{"compound": "MgCsAs", "space_group": "P4/nmm, No. 129", "method": "G₀W₀@r²SCAN (with r²SCAN's spin-orbit coupling added)", "calculated least direct gap by G0W0 with spin-orbit coupling [eV]": 2.27, "calculated excess of the least direct gap over the band gap by G0W0 with spin-orbit coupling [eV]": 0.06}
{"compound": "CsSb3O4I2", "space_group": "P1", "method": "G₀W₀@r²SCAN (with r²SCAN's spin-orbit coupling added)", "calculated least direct gap by G0W0 with spin-orbit coupling [eV]": 3.53, "calculated excess of the least direct gap over the band gap by G0W0 with spin-orbit coupling [eV]": 0.03}
{"compound": "TlF", "space_group": "Pbcm", "method": "G₀W₀@r²SCAN (with r²SCAN's spin-orbit coupling added)", "calculated least direct gap by G0W0 with spin-orbit coupling [eV]": 4.66, "calculated excess of the least direct gap over the band gap by G0W0 with spin-orbit coupling [eV]": 0.06}
{"compound": "TlHBr2", "space_group": "I4/mcm, No. 140", "method": "G₀W₀@r²SCAN (with r²SCAN's spin-orbit coupling added)", "calculated least direct gap by G0W0 with spin-orbit coupling [eV]": 3.61, "calculated excess of the least direct gap over the band gap by G0W0 with spin-orbit coupling [eV]": 0.00}
{"compound": "ZnK2Cs2P2", "space_group": "R-3m, No. 166", "method": "G₀W₀@r²SCAN (with r²SCAN's spin-orbit coupling added)", "calculated least direct gap by G0W0 with spin-orbit coupling [eV]": 2.40, "calculated excess of the least direct gap over the band gap by G0W0 with spin-orbit coupling [eV]": 0.27}
{"compound": "Ga2RaTe4", "space_group": "I422, No. 97", "method": "G₀W₀@r²SCAN (with r²SCAN's spin-orbit coupling added)", "calculated least direct gap by G0W0 with spin-orbit coupling [eV]": 1.99, "calculated excess of the least direct gap over the band gap by G0W0 with spin-orbit coupling [eV]": 0.64}
{"compound": "perovskite ZrBaS3", "method": "G₀W₀@r²SCAN (with r²SCAN's spin-orbit coupling added)", "calculated least direct gap by G0W0 with spin-orbit coupling [eV]": 2.07, "calculated excess of the least direct gap over the band gap by G0W0 with spin-orbit coupling [eV]": 0.00}
{"compound": "Sr2LiSbO", "space_group": "P4/mmm, No. 123", "method": "G₀W₀@r²SCAN (with r²SCAN's spin-orbit coupling added)", "calculated least direct gap by G0W0 with spin-orbit coupling [eV]": 1.00, "calculated excess of the least direct gap over the band gap by G0W0 with spin-orbit coupling [eV]": 0.00}
{"compound": "LiAgNb2O6", "space_group": "R3", "method": "G₀W₀@r²SCAN (with r²SCAN's spin-orbit coupling added)", "calculated least direct gap by G0W0 with spin-orbit coupling [eV]": 3.91, "calculated excess of the least direct gap over the band gap by G0W0 with spin-orbit coupling [eV]": 0.09}
{"compound": "AuNa5Sb2", "space_group": "R-3m, No. 166", "method": "G₀W₀@r²SCAN (with r²SCAN's spin-orbit coupling added)", "calculated least direct gap by G0W0 with spin-orbit coupling [eV]": 1.68, "calculated excess of the least direct gap over the band gap by G0W0 with spin-orbit coupling [eV]": 0.80}
{"compound": "Ba2KSbO", "space_group": "P4/mmm, No. 123", "method": "G₀W₀@r²SCAN (with r²SCAN's spin-orbit coupling added)", "calculated least direct gap by G0W0 with spin-orbit coupling [eV]": 1.05, "calculated excess of the least direct gap over the band gap by G0W0 with spin-orbit coupling [eV]": 0.00}
{"compound": "Au3RbSe2", "space_group": "P-3m1, No. 164", "method": "G₀W₀@r²SCAN (with r²SCAN's spin-orbit coupling added)", "calculated least direct gap by G0W0 with spin-orbit coupling [eV]": 2.55, "calculated excess of the least direct gap over the band gap by G0W0 with spin-orbit coupling [eV]": 0.54}